When AgInSe2 [R3m] is calculated with r2SCAN+rVV10, the Ag 4d partial density of states at the Fermi level per eV per Ag atom is 0.16, the In 5s partial density of states at the Fermi level per eV per In atom is 0.058, the In 5p partial density of states at the Fermi level per eV per In atom is 0.045 and the Se 4p partial density of states at the Fermi level per eV per Se atom is 0.22. We ran r²SCAN on Zr₃TaPd₁₂ intermetallic [P4/mmm] and found that its ωp is 2.43 eV, its rms Fermi velocity ⟨v_F²⟩^(1/2) is 2.61 ×10⁵ m/s, its product of electrical resistivity ρ and carrier mean free path λ is 25.8 ×10⁻¹⁶ Ω m², its minimum plasma energy ħω_p is 1.99 eV, its ωp,max is 2.62 eV and its resistivity scaling figure of merit ρλ for the best axis is 21.0 ×10⁻¹⁶ Ω m². When C14H15NO4 [C2/c] is calculated with r2SCAN+rVV10 shifted to the HSE06 gap, the absorption threshold for vertical transitions at α = 1 μm⁻¹ is 4.68 eV, the calculated absorption onset relative to the band gap is 0.32 eV, the absorption threshold for vertical transitions at α = 10 μm⁻¹ is 4.82 eV, the 589 nm absorption coefficient due to k-conserving transitions is 0.00 per μm and the limiting efficiency of a 0.5-micrometre-thick solar cell based on the direct absorption spectrum is 0.0 %. When RbCeZn2Br8 [R-3] is calculated with r2SCAN+U, the band center ε_3d − E_VBM of occupied Zn states is -6.05 eV, the Br 4p PDOS per atom integrated over occupied states is 5.5 and the band center ε_4p − E_VBM of occupied Br states is -1.94 eV. When Ba2NiAu6Ge [R-3m] is calculated with r²SCAN, the calculated bandgap energy is 0.00 eV. When BaCu8As4 [I4/m] is calculated with r²SCAN, the stiffness coefficient c11 is 144 GPa, the stiffness coefficient c12 is 70.5 GPa, the stiffness coefficient c13 is 53.0 GPa, the stiffness coefficient c33 is 138 GPa, the stiffness coefficient c44 is 35.7 GPa and the stiffness coefficient c66 is 22.7 GPa. We ran r2SCAN+rVV10 on gallium telluride (GaTe) [R3m] and found that its bulk/shear modulus ratio is 1.52, its P-wave velocity VP is 3.02 km/s, its transverse sound velocity is 1.79 km/s, its mean sound velocity vm is 1.98 km/s, its Debye temp. is 189 K and its amorphous limit of the lattice thermal conductivity is 0.38 W/(m K). In the lab, GaTe (monoclinic, C2/m) shows a Debye temperature of 158 K. We ran r²SCAN on sodium cadmium indium fluoride (NaCdInF₆) [P4₂nm] and found that its conduction-band effective mass is 0.53 m0. When 2H-BaCoO3 [P63/mmc] is calculated with r2SCAN+U, the effective density of states in the valence band at 300 K is 6.5e+19 cm⁻³, the energy offset ΔE to the next same-spin valence band is 0.33 eV and the energy separation between the spin-up and spin-down valence-band maxima is 0.29 eV. We ran HSE06 on ordered Bi₂Se₁.₅S₁.₅ [Pmc2₁] and found that its calculated bandgap energy is 1.68 eV. When MgPd₄Cu intermetallic [C2/m] is calculated with r²SCAN, the density of states at the Fermi level is 0.45 per eV per atom. When Pd2Pt2SeS3 [P-4m2] is calculated with r²SCAN, the L* (CIELAB colour) is 71, the a* (CIELAB colour) is 3, the colour coordinate b* is -2 and the chroma C* is 3. When BaYAgTe₂Se [C2/m] is calculated with r2SCAN+rVV10, the zz component of the Ag electric-field-gradient tensor in its principal axis system is -2.91 ×10²¹ V/m², the EFG asymmetry (Ag) is 0.11, the zz component of the Ba electric-field-gradient tensor in its principal axis system is 1.71 ×10²¹ V/m², the EFG asymmetry (Ba) is 0.33, the absolute value of eQV_zz/h at the barium nucleus is 9.78 MHz and the maximum barium nuclear quadrupole resonance (NQR) frequency is 4.98 MHz. When C₁₃H₂₀O₆S [P1̄] is calculated with r2SCAN+rVV10, the dNN(H–O) is 0.97 Å, the dNN(C–H) is 1.09 Å, the dNN(C–O) is 1.22 Å, the dNN(O–S) is 1.45 Å and the minimum C–C interatomic distance is 1.51 Å. When (H₃O)₂HfF₆ [C2/c] is calculated with r2SCAN+rVV10, the average Bader volume per Hf atom is 9.1 Å³, the average Bader volume per O atom is 17.0 Å³, the average Bader volume per H atom is 1.2 Å³ and the average Bader volume per F atom is 13.9 Å³. When Rh2Zn [C2/m] is calculated with r²SCAN, the Rh 4d partial density of states at the Fermi level per eV per Rh atom is 1.23 and the Zn 3d partial density of states at the Fermi level per eV per Zn atom is 0.021. We ran r²SCAN on LuCd₂ intermetallic [P6/mmm] and found that its Lu 5d partial density of states at the Fermi level per eV per Lu atom is 1.17, its Lu 4f partial density of states at the Fermi level per eV per Lu atom is 0.001 and its Cd 4d partial density of states at the Fermi level per eV per Cd atom is 0.016. When cesium lithium neptunium bromide (Cs₂LiNpBr₆) [Fm3̄m] is calculated with HSE06, the calculated bandgap energy is 3.69 eV. We ran r2SCAN+rVV10 on ordered CaSn₀.₅Ge₀.₅Se₂ [P2/m] and found that its Sn 5s PDOS per atom integrated over occupied states is 1.9, its band center ε_5s − E_VBM of occupied Sn states is -5.49 eV, its Sn 5p PDOS per atom integrated over occupied states is 1.7, its Ge 4s PDOS per atom integrated over occupied states is 2.0, its band center ε_4s − E_VBM of occupied Ge states is -7.20 eV and its Ge 4p PDOS per atom integrated over occupied states is 1.7. When C₁₆H₄₀CuN₁₄ [I4/m] is calculated with r2SCAN+rVV10, the compression modulus is 12 GPa. We ran r2SCAN+U on yttrium iron aluminum oxide (Y₂FeAlO₆) [P2₁/c] and found that its dNN(Al–O) is 1.90 Å, its dNN(Fe–O) is 2.01 Å and its dNN(Y–O) is 2.24 Å. When ordered Ba₀.₈Sr₀.₂HfO₃ [R3̄m] is calculated with r²SCAN, the G-modulus is 108 GPa, the Young's modulus E is 268 GPa, the ν is 0.24, the crystallographic density Dx is 8.13 g/cc, the bulk modulus is 172 GPa and the universal anisotropic index is 0.11. We ran r2SCAN + spin-orbit coupling on K4BiH [Cmcm] and found that its valence-band spin-splitting energy is 0.00 meV, its valence-band spin-splitting strength αv is 0.00 eV Å, its conduction-band spin splitting is 0.00 meV and its conduction band spin splitting parameter αc is 0.00 eV Å. We ran r²SCAN on Ba₂Au₅In₃ intermetallic [P4̄m2] and found that its volume-normalized absorption cross section of a small nanosphere in water (400–700 nm) is 25 μm²/μm³ and its volume-normalized absorption cross section of a small nanosphere in water (700–1350 nm) is 5.0 μm²/μm³.